Relaxed structures from a DFT study of an ordered monolayer of the alcohol C10H5F17O (R-OH → RO* + ½ H2, R = 1H,1H,2H,2H-perfluorodecyl) on bare Al(111)

They can include metastable forms, forms that only their symmetry keeps from distorting, and reference structures, such as a clean host or a free molecule. Many lattices were held, and may come from another functional. Learned potentials proposed many of the starting structures, and made any amorphous part.

A slab (16 Al, 10 C, 17 F, 4 H and 1 O atoms), relaxed in rev-vdW-DF2 with the first 8 atoms held:
48
Lattice="2.8203 4.8848 0 -2.8203 4.8848 0 0 0 42" pbc="T T F"
Al 0 1.628 1
Al -1.41 4.071 1
Al 1.41 4.071 1
Al 0 6.513 1
Al 0 3.257 3.303
Al -1.41 5.699 3.303
Al 1.41 5.699 3.303
Al 0 8.141 3.303
Al 2.818 4.883 5.63
Al -1.404 2.446 5.717
Al 1.402 2.446 5.717
Al -0.001 4.875 5.712
Al -0.005 6.514 8.008
Al -0.001 1.574 8.087
Al -1.453 4.103 8.078
Al 1.475 4.1 8.101
O -0.037 3.234 9.288
C -0.202 3.116 10.741
H -1.269 2.904 10.927
H -0.114 5.283 10.855
H 0.395 2.255 11.085
C 0.236 4.407 11.431
H 1.335 4.463 11.504
F -1.747 4.598 12.721
C -0.368 4.483 12.818
F -0.18 6.833 12.956
F -0.105 3.318 13.508
F 1.511 5.597 13.705
C 0.149 5.692 13.655
F -1.752 6.022 15.039
C -0.407 5.809 15.115
F 0.065 8.136 15.334
F -0.158 4.628 15.752
C 0.209 6.95 15.99
F 1.541 6.695 16.139
F 1.552 3.307 17.426
C -0.475 7.086 17.43
F -1.261 5.999 17.679
F -1.405 3.355 18.294
C 0.562 7.216 18.596
F 1.264 6.047 18.677
F 2.213 3.87 19.992
C -0.061 7.507 20.002
F -1.042 6.593 20.266
F -0.821 3.405 20.969
C 0.954 7.461 21.194
F 1.419 6.211 21.396
F 0.312 7.868 22.313

A slab (16 Al, 10 C, 17 F, 4 H and 1 O atoms), relaxed in rev-vdW-DF2 with the first 8 atoms held:
48
Lattice="-5.6405 0 0 0 -4.8848 0 0 0 42" pbc="T T F"
Al -2.82 -3.257 1
Al 0 -3.257 1
Al -4.23 -0.814 1
Al -1.41 -0.814 1
Al -4.23 -4.071 3.303
Al -1.41 -4.071 3.303
Al -2.82 -1.628 3.303
Al 0 -1.628 3.303
Al -5.635 -4.88 5.639
Al -4.215 -2.419 5.721
Al -1.421 -2.423 5.707
Al -2.821 -0.016 5.668
Al -2.818 -3.309 7.992
Al -0.004 -3.262 8.012
Al -4.277 -0.786 8.04
Al -1.374 -0.792 8.002
O -2.808 -1.587 9.232
C -2.665 -1.331 10.664
H -2.825 -0.248 10.801
H -4.505 -2.496 10.878
H -1.626 -1.561 10.945
C -3.657 -2.155 11.5
H -3.172 -3.044 11.931
F -5.015 -0.302 12.098
C -4.206 -1.3 12.623
F -0.489 -2.613 13.023
F -3.164 -0.668 13.276
C -5.039 -2.09 13.68
F -4.257 -3.118 14.125
F -0.683 -0.256 14.47
C -5.537 -1.275 14.924
F -1.817 -2.62 15.367
F -4.442 -0.76 15.553
C -0.715 -2.102 15.982
F -5.563 -3.119 16.428
F -1.993 -0.26 16.791
C -1.187 -1.27 17.232
F -3.099 -2.614 17.719
F -0.085 -0.742 17.838
C -1.984 -2.092 18.309
F -1.189 -3.107 18.757
F -3.258 -0.252 19.146
C -2.44 -1.264 19.558
F -4.353 -2.616 20.137
F -1.343 -0.739 20.176
C -3.229 -2.067 20.647
F -2.464 -3.041 21.184
F -3.579 -1.203 21.628

A slab (16 Al, 10 C, 17 F, 4 H and 1 O atoms), relaxed in rev-vdW-DF2 with the first 8 atoms held:
48
Lattice="-5.6405 0 0 0 -4.8848 0 0 0 42" pbc="T T F"
Al -2.82 -3.257 1
Al 0 -3.257 1
Al -4.23 -0.814 1
Al -1.41 -0.814 1
Al -4.23 -4.071 3.303
Al -1.41 -4.071 3.303
Al -2.82 -1.628 3.303
Al 0 -1.628 3.303
Al -2.808 -4.81 5.646
Al -0.013 -4.812 5.64
Al -4.228 -2.455 5.686
Al -1.412 -2.415 5.682
Al -4.236 -0.801 7.763
Al -1.423 -0.807 8.032
Al -0.017 -3.249 8.125
Al -2.836 -3.233 8.185
O -4.268 -3.328 9.524
H -4.769 -1.559 10.519
C -4.367 -2.566 10.752
H -0.517 -3.72 11.164
H -3.359 -2.442 11.18
C -5.293 -3.312 11.716
H -4.765 -4.155 12.189
F -1.001 -1.418 12.223
C -0.182 -2.388 12.791
F -2.112 -3.668 13.241
F -4.78 -1.721 13.401
C -1.016 -3.136 13.88
F -0.239 -4.158 14.348
F -2.294 -1.282 14.632
C -1.507 -2.292 15.106
F -3.431 -3.622 15.567
F -0.41 -1.765 15.72
C -2.328 -3.1 16.178
F -1.538 -4.113 16.637
F -3.599 -1.242 16.962
C -2.799 -2.252 17.416
F -4.72 -3.581 17.906
F -1.696 -1.724 18.02
C -3.604 -3.062 18.497
F -2.816 -4.079 18.953
F -4.873 -1.212 19.317
C -4.06 -2.224 19.739
F -0.333 -3.577 20.316
F -2.963 -1.699 20.356
C -4.857 -3.017 20.831
F -4.093 -3.98 21.387
F -5.22 -2.143 21.798

A slab (20 Al, 10 C, 17 F, 4 H and 1 O atoms), relaxed in rev-vdW-DF2 with the first 10 atoms held:
52
Lattice="-7.0507 2.4424 0 0 -4.8848 0 0 0 42" pbc="T T F"
Al -2.82 -3.257 1
Al 0 -3.257 1
Al -4.23 -0.814 1
Al -1.41 -0.814 1
Al -5.64 1.628 1
Al -1.41 -4.071 3.303
Al -5.64 -1.628 3.303
Al -2.82 -1.628 3.303
Al 0 -1.628 3.303
Al -4.23 0.814 3.303
Al -4.249 -2.447 5.619
Al -5.647 -0.003 5.636
Al -1.407 -2.482 5.66
Al -2.794 -0.018 5.675
Al -0.029 -0.002 5.687
Al -2.856 -3.252 7.995
Al -1.402 -0.899 7.991
Al -4.237 -0.839 8.006
Al -5.621 1.608 8.015
Al -6.992 -0.798 8.055
O -1.476 -4.159 9.241
C -1.783 -4.246 10.668
H -0.12 -0.764 10.811
H -2.727 0.072 10.757
H -1.968 -3.223 11.041
F -6.193 -0.682 11.213
C -0.681 -0.07 11.461
F -4.79 -2.818 11.922
C -6.771 -1.551 12.126
H -1.135 -0.668 12.266
C -5.614 -2.283 12.88
F -0.414 -3.206 13.025
F -4.097 -0.475 13.154
F -6.175 1.58 13.597
F -2.945 -2.995 13.811
C -4.751 -1.438 13.877
C -3.693 -2.267 14.689
F -1.874 -0.746 14.708
F -5.578 -0.847 14.783
F -4.373 -3.107 15.517
C -2.707 -1.413 15.564
F -1.233 -3.262 15.891
F -3.425 -0.514 16.293
F -6.923 1.538 16.392
C -1.839 -2.248 16.575
C -0.729 -1.429 17.312
F -2.669 -2.771 17.524
F -6.235 -0.789 17.722
F -1.326 -0.416 18.009
C -6.902 0.214 18.333
F -5.997 1.07 18.861
F -0.6 -2.736 19.334

A slab (20 Al, 10 C, 17 F, 4 H and 1 O atoms), relaxed in rev-vdW-DF2 with the first 10 atoms held:
52
Lattice="-7.0507 2.4424 0 0 -4.8848 0 0 0 42" pbc="T T F"
Al -2.82 -3.257 1
Al 0 -3.257 1
Al -4.23 -0.814 1
Al -1.41 -0.814 1
Al -5.64 1.628 1
Al -1.41 -4.071 3.303
Al -5.64 -1.628 3.303
Al -2.82 -1.628 3.303
Al 0 -1.628 3.303
Al -4.23 0.814 3.303
Al -4.24 -2.457 5.598
Al -2.778 -0.057 5.641
Al -5.646 -0.043 5.633
Al -1.369 -2.466 5.661
Al -0.027 -0.011 5.781
Al -2.876 -3.248 7.877
Al -5.61 1.521 7.945
Al -4.228 -0.854 8.05
Al -7.046 -0.884 8.222
Al -1.396 -0.912 8.225
O -0.688 -4.585 9.576
H -2.128 -3.635 10.756
C -1.234 -4.28 10.874
F -5.363 -2.47 11.233
H -6.836 -0.248 11.2
H -1.564 -0.336 11.349
C -0.222 -3.544 11.749
C -6.147 -1.98 12.26
H -0.748 -3.141 12.629
F -4.587 -0.224 12.563
F -6.676 1.806 12.919
F -3.328 -2.681 13.029
C -5.21 -1.23 13.26
C -4.107 -2.075 13.981
F -2.331 -0.509 14.116
F -6.01 -0.68 14.226
F -4.728 -3.027 14.728
C -3.151 -1.251 14.921
F -1.616 -3.063 15.14
F -3.897 -0.424 15.704
F -0.287 -0.792 15.823
C -2.266 -2.119 15.884
C -1.192 -1.314 16.699
F -3.093 -2.734 16.772
F -6.805 -0.726 17.12
F -1.826 -0.299 17.359
C -0.41 -2.156 17.763
F -5.468 1.638 17.777
C -6.388 1.074 18.586
F -1.285 -2.681 18.668
F -6.965 2.034 19.34
F -5.763 0.197 19.405

A slab (20 Al, 10 C, 17 F, 4 H and 1 O atoms), relaxed in rev-vdW-DF2 with the first 10 atoms held:
52
Lattice="-7.0507 2.4424 0 0 -4.8848 0 0 0 42" pbc="T T F"
Al -2.82 -3.257 1
Al 0 -3.257 1
Al -4.23 -0.814 1
Al -1.41 -0.814 1
Al -5.64 1.628 1
Al -1.41 -4.071 3.303
Al -5.64 -1.628 3.303
Al -2.82 -1.628 3.303
Al 0 -1.628 3.303
Al -4.23 0.814 3.303
Al -4.233 -2.456 5.604
Al -5.69 -0.032 5.598
Al -2.823 -0.033 5.635
Al -0.053 -0.021 5.633
Al -1.39 -2.458 5.81
Al -5.653 1.633 7.869
Al -2.911 -3.372 7.968
Al -4.269 -0.877 8.002
Al -1.447 -0.859 8.238
Al -0.072 -3.316 8.263
O -0.671 -2.011 9.621
H -2.242 -2.708 10.819
C -1.271 -2.179 10.917
F -5.119 -0.528 11.236
H -1.482 -1.177 11.33
H -0.251 -4.007 11.502
F -6.014 1.409 11.838
C -0.387 -2.977 11.867
C -6.045 0.05 12.086
H -0.909 -3.034 12.836
F -3.243 -0.69 13.194
F -3.795 -3.437 13.372
C -5.548 -0.165 13.549
F -5.743 -1.483 13.868
C -4.054 0.198 13.852
F -6.349 0.591 14.363
F -1.4 -0.498 15.125
F -1.854 -3.22 15.157
C -3.681 0.139 15.38
C -2.182 0.456 15.702
F -3.955 -1.125 15.815
F -4.441 1.031 16.08
F -6.657 -1.344 16.751
C -1.865 0.528 17.249
F -0.042 -1.006 17.316
C -0.352 -4.588 17.568
F -2.229 -3.123 17.702
F -2.595 -0.408 17.92
C -6.974 -1.852 19.042
F -5.676 -2.208 19.185
F -0.044 -2.985 19.342
F -0.672 -0.128 19.909

A slab (24 Al, 10 C, 17 F, 4 H and 1 O atoms), relaxed in rev-vdW-DF2 with the first 12 atoms held:
56
Lattice="-1.4101 7.3272 0 -5.6405 0 0 0 0 42" pbc="T T F"
Al -5.641 1.628 1
Al -2.82 1.628 1
Al -4.23 4.071 1
Al -1.41 4.071 1
Al -5.641 6.513 1
Al -2.82 6.513 1
Al -4.23 0.814 3.303
Al -1.41 0.814 3.303
Al -5.641 3.257 3.303
Al -2.82 3.257 3.303
Al -4.23 5.699 3.303
Al -1.41 5.699 3.303
Al -2.838 4.851 5.609
Al -7.032 7.304 5.614
Al -4.248 7.3 5.637
Al -4.252 2.431 5.682
Al -1.436 2.42 5.654
Al -5.62 4.874 5.798
Al -2.71 6.526 7.894
Al -1.582 4.002 7.984
Al -5.66 1.627 8.095
Al -2.866 1.57 8.084
Al -5.616 6.485 8.182
Al -4.316 4.02 8.267
O -4.871 5.336 9.581
H -6.438 4.703 10.811
C -5.405 5.099 10.901
F -3.255 7.162 11.104
H -5.951 7.189 11.15
H -4.788 4.331 11.397
C -5.451 6.386 11.722
F -3.306 1.834 12.25
C -4.088 6.878 12.172
F -0.554 1.623 12.635
H -6.053 6.204 12.628
F -3.449 5.902 12.914
C -2.771 0.848 13.042
C -1.431 1.378 13.658
F -2.003 3.692 13.677
F -3.64 0.592 14.07
F -4.951 3.405 14.205
F -0.919 0.401 14.46
C -1.566 2.697 14.506
C -5.875 3.177 15.189
F -6.46 5.494 15.228
F -2.49 2.488 15.488
F -3.779 5.289 15.718
F -5.428 2.186 16.009
C -6.008 4.493 16.042
C -4.672 4.978 16.702
F -5.345 7.281 16.941
F -1.273 4.285 17.04
F -4.158 3.982 17.479
C -4.805 6.244 17.615
F -3.563 6.596 18.024
F -5.561 5.984 18.702

A slab (24 Al, 10 C, 17 F, 4 H and 1 O atoms), relaxed in rev-vdW-DF2 with the first 12 atoms held:
56
Lattice="-1.4101 7.3272 0 -5.6405 0 0 0 0 42" pbc="T T F"
Al -5.641 1.628 1
Al -2.82 1.628 1
Al -4.23 4.071 1
Al -1.41 4.071 1
Al -5.641 6.513 1
Al -2.82 6.513 1
Al -4.23 0.814 3.303
Al -1.41 0.814 3.303
Al -5.641 3.257 3.303
Al -2.82 3.257 3.303
Al -4.23 5.699 3.303
Al -1.41 5.699 3.303
Al -4.256 2.412 5.637
Al -1.401 2.419 5.616
Al -4.256 7.292 5.613
Al -5.675 4.872 5.684
Al -2.856 4.86 5.652
Al -7.039 7.314 5.792
Al -2.722 1.636 7.899
Al -3.002 6.443 7.987
Al -4.284 4.015 8.062
Al -1.442 4.066 8.108
Al -5.635 1.603 8.171
Al -5.747 6.46 8.264
O -4.856 0.477 9.567
C -5.347 0.262 10.909
H -2.142 7.172 10.858
F -3.24 2.386 11.033
H -5.923 2.347 11.125
H -6.109 6.844 11.402
C -5.401 1.564 11.704
C -4.04 2.089 12.121
F -4.66 4.373 12.179
H -0.345 1.39 12.622
F -1.889 4.088 12.636
F -3.359 1.133 12.853
C -4.143 3.39 12.985
F -3.348 6.235 13.541
C -2.813 3.911 13.63
F -5.031 3.147 14.002
F -6.352 6.018 14.119
C -2.947 5.267 14.417
F -2.363 2.957 14.495
C -1.623 5.76 15.107
F -0.873 0.727 15.183
F -3.897 5.108 15.384
F -3.803 0.578 15.625
F -1.149 4.771 15.914
C -1.781 7.061 15.977
C -4.68 0.255 16.619
F -5.381 2.55 16.848
F -2.659 6.814 16.991
F -5.55 6.599 17.395
C -4.828 1.522 17.526
F -3.59 1.891 17.933
F -5.58 1.257 18.615

A slab (24 Al, 10 C, 17 F, 4 H and 1 O atoms), relaxed in rev-vdW-DF2 with the first 12 atoms held:
56
Lattice="-8.4608 0 0 0 -4.8848 0 0 0 42" pbc="T T F"
Al -5.641 -3.257 1
Al -2.82 -3.257 1
Al 0 -3.257 1
Al -7.051 -0.814 1
Al -4.23 -0.814 1
Al -1.41 -0.814 1
Al -7.051 -4.071 3.303
Al -4.23 -4.071 3.303
Al -1.41 -4.071 3.303
Al -5.641 -1.628 3.303
Al -2.82 -1.628 3.303
Al 0 -1.628 3.303
Al -7.012 -2.448 5.631
Al -8.454 -4.871 5.651
Al -5.595 -4.877 5.655
Al -1.406 -2.429 5.65
Al -2.833 -0.02 5.676
Al -4.247 -2.429 5.84
Al -7.078 -0.766 7.908
Al -2.698 -3.35 7.995
Al -8.399 -3.246 8.025
Al -1.407 -0.873 8.086
Al -5.567 -3.273 8.245
Al -4.213 -0.818 8.283
O -4.961 -2.025 9.636
C -4.422 -2.34 10.934
H -4.276 -3.434 11.006
H -3.428 -1.867 11.044
F -7.561 -1.643 11.169
F -6.749 -3.69 11.47
C -6.748 -2.403 11.984
H -5.419 -0.742 12.03
C -5.334 -1.84 12.05
F -0.79 -3.764 12.552
H -4.885 -2.121 13.017
F -1.161 -1.633 13.021
C -0.496 -2.756 13.424
C -7.416 -2.471 13.387
F -7.189 -1.276 14.016
F -3.111 -3.968 14.088
F -6.776 -3.455 14.096
F -3.017 -1.882 14.835
C -1.002 -3.179 14.857
C -2.56 -3.152 15.042
F -0.572 -4.449 15.094
F -5.003 -4.775 15.756
F -0.451 -2.345 15.789
F -5.208 -2.607 16.22
C -3.052 -3.603 16.472
C -4.603 -3.773 16.591
F -2.473 -4.792 16.803
F -2.654 -2.658 17.373
F -6.472 -4.313 17.93
C -5.133 -4.132 18.018
F -4.569 -0.386 18.471
F -4.888 -3.141 18.899
